the reaction Ru(EtCp)* + O* → Ru(cyclo[C(CH2CH3)CCHCHCH])* + OH* on Ru(10-15) was studied in r²SCAN+rVV10//rev-vdW-DF2 (remark: this method puts whole depositions too far uphill), where its ΔE of reaction with adsorbates at infinite separation equals 0.54 eV.
the Ag–Au pair (neutral atoms, isolated) (most stable electronic state found, plus sign indicates excess positive charge on the Au side) was studied in scalar-relativistic r²SCAN, where its electric dipole moment at an internuclear distance of 1.5 Å equals 0.45 D, its electric dipole moment at an internuclear distance of 1.6 Å equals -0.24 D, its electric dipole moment at an internuclear distance of 1.8 Å equals -1.19 D, its electric dipole moment at an internuclear distance of 2 Å equals -1.71 D, its electric dipole moment at an internuclear distance of 2.2 Å equals -2.09 D and its electric dipole moment at an internuclear distance of 2.4 Å equals -2.43 D.
the gas-phase reaction BiF3 + NH3 → BiF2(NH2) + HF was studied in transition-state theory on ωB97M-V//PBE0-D3(BJ) (remark: not checked against measurements; the saddle lies below the separated products; the barrier from the reactants' complex may be much higher), where its log10(k′/s⁻¹), with k′ the pseudo-first-order rate constant at 100 Pa co-reactant and 200 °C equals 1.2, its log10(k′/s⁻¹), with k′ the pseudo-first-order rate constant at 100 Pa co-reactant and 300 °C equals 1.9 and its log10(k′/s⁻¹), with k′ the pseudo-first-order rate constant at 100 Pa co-reactant and 400 °C equals 2.1.
the gas-phase dissociative electron attachment e⁻ + CH2=CHCN → C2H3 + CN⁻ (parent molecule: acrylonitrile) was studied in r²SCAN-D4//ωB97X-D3(BJ) (remark: not checked against measurements), where its thermodynamic threshold (T = 0 K) equals 1.72 eV.
An O atom (bonded to 2 Ga and 1 Zn; 3.76 Å from the defect) at interstitial H (charge -1; as a hydroxyl; nearest metals Zn at 2.5 Å, Zn at 2.6 Å, Zn at 2.7 Å, Ga at 2.8 Å and Ga at 2.8 Å) in amorphous In-Ga-Zn oxide (In:Ga:Zn = 1:3:6) was studied in r2SCAN (remark: not checked against measurements; a learned potential made the glass; metals trap two of the electrons, and in HSE06 such forms are almost never as stable as charge +1; without the cell's charged background, about 0.2 eV higher per unit of positive charge; with the core hole its sign may differ), where its initial-state ΔBE(O 1s) vs. the O mean in the defect-free film equals 0.38 eV and its ΔEB(O 1s, initial state) with respect to the same site in the defect-free cell equals -0.15 eV.
Within PBE0-D3(BJ)/SMD//B3LYP-D4 with 12 explicit outer waters, the reaction [NbOF2(OH)(H2O)2] + HF ⇌ [NbOF3(H2O)2] + H2O in aqueous solution (remark: not checked against measurements, and ωB97M-V/SMD's mean absolute error on binding constants is 1.8 log units) is found to have a log Keq at 25 °C of 2.9.
monoclinic (P21/c) HfO2 with Al on 6.25% of the cation sites and compensating vacancies on 1.56% of the O sites (clamped to the polar phase's (001) plane at +1% biaxial strain, in its own lowest orientation, one quasi-random Hf30Al2O63 cell) was studied in r²SCAN+rVV10, where its density ρ equals 9.871 g/cm^3 and its effective polar phonon frequency equals 350 cm^-1.
MoCl5 adsorbed on a full inhibitor layer of acetylacetone (enol) (bound by Hacac + OH* → C5H7O2* + H2O; 3.6 per nm²) on amorphous Al2O3 with 7.2 OH per nm² (1.11 nm² cell) was studied in rev-vdW-DF2//r²SCAN+rVV10 (remark: not checked against measurements; one patch of a glass that a learned potential made; the adsorbed precursor is ionized, so this holds only at about one per cell; the slab has a lower form), where its adsorption energy for molecular (undissociated) adsorption, negative if favourable equals -0.81 eV.
Within PBEsol + Boltzmann transport with a constant relaxation time, Chevrel-phase Mo3Se4 (relaxed using the r2SCAN functional) (remark: the same calculation in r2SCAN missed its lab check on Hall coefficients for a constant mean free path) is found to have a low-field ordinary Hall constant at 295 K for a field applied along the a direction (positive if hole-like) of 9.60 ×10⁻¹⁰ m³/C, a low-field ordinary Hall coefficient RH at 295 K for B ∥ c of 18.2 ×10⁻¹⁰ m³/C and a directional mean of the ordinary Hall coefficient for ωcτ ≪ 1 at 295 K (RH < 0 for electrons) of 12.5 ×10⁻¹⁰ m³/C.
A complex of a nitrogen-on-oxygen substitution and a tin-on-indium substitution in monoclinic InGaZnO4 (IGZO) in P2/m (ordered cation distribution, stable (not metastable) configuration for each charge state) was studied in HSE06 (remark: not checked against measurements), where its formation energy relative to the unstrained crystal at -1.5% hydrostatic volume strain, defect charge 0 equals -3 meV, its formation energy relative to the unstrained crystal at +1.5% hydrostatic volume strain, defect charge 0 equals 1 meV, its strain-induced shift in formation energy under -2% in-plane biaxial strain on (001), charge state q = 0 equals -99 meV, its strain-induced shift in formation energy under +2% in-plane biaxial strain on (001), charge state q = 0 equals 99 meV, its ΔE^f (q = 0, σ ∥ [100], ε = -1%) equals -17 meV and its ΔE^f (q = 0, σ ∥ [100], ε = +1%) equals 18 meV.
the oxidative addition reaction NiCl2 + SiH4 → NiH(SiH3)Cl2 in the gas phase was studied in PBE0-D3(BJ)//ωB97X-D3(BJ) (remark: the same calculation in ωB97M-V missed its lab check on transition metals' reaction enthalpies; spin-contaminated; a species has a lower, rearranged form; a species is a high-lying singlet, not what would really form), where its enthalpy change of the reaction at 298 K equals 152.3 kJ/mol.
Within DD-RSH-CAM, a cadmium-on-carbon substitution in 4H-silicon carbide (at the 2b Wyckoff position with 4 Si nearest neighbours, average distance 1.88 Å) is found to have a transition level (4+/3+) above Ev of 0.65 eV, a transition level (4+/3+) below Ec of 2.69 eV, a triple donor level (3+/2+) above Ev of 1.19 eV, a triple donor level (3+/2+) below Ec of 2.15 eV, a double donor level (2+/+) above Ev of 1.59 eV and a double donor level (2+/+) below Ec of 1.75 eV.
Within LAK on r²SCAN geometries, a Ga atom (bonded to 4 O at 1.82 to 1.94 Å) in amorphous multicomponent oxide with In, Ga and Zn cations in a mole ratio of 2:1:1 (defect-free quenched configuration #2) (remark: such values missed their lab check; a learned potential made the glass) is found to have a ⁷¹Ga C_Q of 18.7 MHz.
Within PBEsol, a nitrogen-on-oxygen substitution in rutile stannic oxide in P42/mnm (charge state -1) is found to have a N self-force constant along the softest principal axis of 2.6 eV/Å², an intermediate principal on-site spring constant k_mid of nitrogen of 22.5 eV/Å² and an on-site force constant of N along the stiffest direction of 33.2 eV/Å².
gaseous GaCl2(OSiH3) (name: dichloro(siloxo)gallium) was studied in ωB97M-V//ωB97X-D3(BJ), where its cation energy change on optimisation from the neutral molecule's geometry equals -0.99 eV and its energy of the optimised anion relative to the vertically formed anion equals -1.47 eV.
Al(NMe2)3 adsorbed on α-cristobalite SiO2(101) with 2.4 OSiMe3 and 2.4 OH per nm² (coverage 0.61 per nm², intact) was studied in ωB97M-V//r²SCAN+rVV10 (remark: not checked against measurements; distant slab atoms move, so it may depend on the cell's size; one of several forms of this termination; counts from the monomer, though the vapour can be largely dimers), where its adsorption energy, defined as E(adsorbate/surface) − E(surface) − E(free adsorbate) equals -1.04 eV.
the gas-phase dissociation TaF2⁻ → TaF⁻ + F was studied in ωB97M-V//ωB97X-D3(BJ) (remark: not checked against measurements; a ground state's spin is unsure), where its D(0 K) equals 7.35 eV.
Within optB88-vdW//rev-vdW-DF2, the surface step Al(C2H5)* + H* → Al* + C2H6* on a NiAl(110) surface terminated by both Al and Ni (remark: this method puts whole depositions too far uphill) is found to have a ΔE of reaction with adsorbates at infinite separation of 0.50 eV.
Br in place of one Ru atom 1.3 Å below the Al-terminated RuAl(100) surface was studied in r²SCAN+rVV10 on rescaled rev-vdW-DF2 geometries (remark: the same calculation in rev-vdW-DF2 missed its lab check on pure metals; metastable, as the impurity lies over 1 eV lower away from the site), where its energy to replace one ruthenium atom with bromine, referred to gaseous HBr less half a molecule of H2 and to solid ruthenium equals 4.68 eV and its seg. energy (ref. like site at depth 4.3 Å, negative favors this site) equals 0.78 eV.
cleavage of hydrogen from surface-bound SiH2CH3, with SiHCH3 and H both staying adsorbed, on NiSi2(111) terminated by silicon was studied in r²SCAN+rVV10//rev-vdW-DF2 (remark: not checked against measurements), where its ΔE of reaction with adsorbates at infinite separation equals -0.02 eV.
Within CCSD(T)//PBE0-D3(BJ), the gas-phase reaction Ir(EtCp)(chd) → Ir(chd) + EtCp (chd: 1,3-cyclohexadiene) (remark: not checked against measurements) is found to have a bond dissociation enthalpy at 298 K of 528.1 kJ/mol.
Within PBE0-D3(BJ), the gas-phase reaction In(SiH3)Cl2 → In(SiH3)Cl + Cl is found to have a R(In-Cl_LG) in the reactant, LG = leaving group of 2.328 Å, a total Wiberg-Mayer bond order to the dissociating ligand of 0.90, a compliance-based force constant of the bond that breaks of 201 N/m, a Q_Bader(L), L = leaving ligand, reactant geometry of -0.60 e and a bond snapping energy (electronic, unrelaxed fragments) of 390 kJ/mol.
Within r²SCAN-D4//ωB97X-D3(BJ), an intermediate of the gas-phase ligand exchange Pt(CH3)3Cp + AlH3 → PtH(CH3)3 + AlH2Cp (singlet, both breaking and forming bonds present) (remark: not checked against measurements) is found to have a H(298 K) − ΣH(free reactants, 298 K) of -146.8 kJ/mol.
Within transition-state theory with Eckart tunneling on ωB97M-V//ωB97X-D3(BJ), the oxidative addition reaction Ir(CH2CHCH2)(CO)2 + SiH2Cl2 → IrH(CH2CHCH2)(SiHCl2)(CO)2 in the gas phase (remark: this method missed its lab check on rates; overstated, as the saddle lies below the reactants; may be far slower at low pressure) is found to have a base-10 logarithm of the limiting high-pressure rate constant k∞ in cm³ molecule⁻¹ s⁻¹ at 100 °C of -14.9, a base-10 logarithm of the limiting high-pressure rate constant k∞ in cm³ molecule⁻¹ s⁻¹ at 200 °C of -15.0, a base-10 logarithm of the limiting high-pressure rate constant k∞ in cm³ molecule⁻¹ s⁻¹ at 300 °C of -15.0 and a base-10 logarithm of the limiting high-pressure rate constant k∞ in cm³ molecule⁻¹ s⁻¹ at 400 °C of -15.0.